First-principles data

We ran LAK on r²SCAN geometries on a metal with a share of the trapped electrons at interstitial H (charge -1; with two electrons trapped on metals) in low-density non-crystalline InGaZnO4 (mass density 5.53 g/cm³) (remark: such values missed their lab check; a learned potential made the glass; most sites may ionize in a larger cell; some sites include a lasting rearrangement of the glass; most sites are probably less stable than at charge +1) and found that its mean absolute ⁶⁷Zn quadrupolar coupling constant C_Q over 8 sites where that atom is Zn is 25.0 MHz, its min abs(C_Q) of ⁶⁷Zn over 8 sites where the atom is Zn is 18.8 MHz, its ⁶⁷Zn NMR quadrupolar coupling magnitude abs(C_Q), highest of 8 Zn sites is 31.8 MHz and its 1σ width of the distribution of zinc-67 quadrupolar coupling (C_Q) magnitudes over 8 Zn sites is 5.2 MHz.